Simulation summary

CCSD(T)//ωB97X-D3(BJ) gives the gas-phase dissociative ionization e⁻ + IrOBr3 → IrOBr2⁺ + Br + 2 e⁻ (remark: not checked against measurements; some of this molecule's thresholds have a large triples correction) a thermodynamic threshold (T = 0 K) of 10.97 eV.
DFT (r2SCAN) predicts that a Zn atom (bonded to 4 O; 3.90 Å from the defect) at an O vacancy (charge 0; the missing O was bonded to 2 In and 1 Ga; nearest metals Ga at 1.2 Å, In at 1.8 Å, In at 2.6 Å, Ga at 3.3 Å and Zn at 3.6 Å) in low-density a-InGaZnO4 (ρ = 5.53 g/cm³) (remark: not checked against measurements; a learned potential made the glass; with the core hole its sign may differ) has an initial-state Zn 1s binding energy relative to the average for zinc in the defect-free film of -0.18 eV and a Zn 1s binding energy shift without final-state effects, relative to the same atom in the absence of the defect of 0.09 eV.